Computed values

| Formula | Space group | Case | Method | Result |
|---|---|---|---|---|
| ordered Hf0.2Zr0.2Ti0.6N | I4mm, no. 107 | point defect V(Ti) (q = 0) (site 1 of 3), vs. pure elements, 50 atoms/cell | PBEsol | formation energy E_f 2.7 eV |
| ZnNi2SrF8(100) surface | Cmmm, no. 65 | 10.2 Å thick | HSEsol | ionization energy 9.1 eV |
| TlRb2Br3(001) surface | Immm, no. 71 | 14.3 Å thick | PBEsol | electron affinity 1.3 eV |
| Al3CuRu2(010) surface | Cmmm, no. 65 | 18.7 Å thick | r²SCAN | specific surface energy 2.2 J/m² |
| IrMnCl6 | C2, no. 5 | - | LDA | net magnetization 0.5 μB per atom |
| GaAu4Hf | - | (100)-cut slab, thickness ≈ 7 Å, indexed as {110} in the underlying tetragonal cell, Pd substituted for the outermost Au | LDA | near-Fermi-level density of states (DOS, window half-width ≈ 0.2 eV) 0.475 states/eV per atom |
| Pt2SnHfSe8 | P-1, no. 2 | - | rVV10 | near-Fermi-level density of states (DOS, window half-width ≈ 0.4 eV) 0.260 states/eV per atom |
| Hf4Ni3P8 | P-4m2 | Te substituting for P (site 3 of 4), 12.5% Te | HSE06 | near-Fermi-level density of states (DOS, window half-width ≈ 0.4 eV) 0.239 states/eV per atom |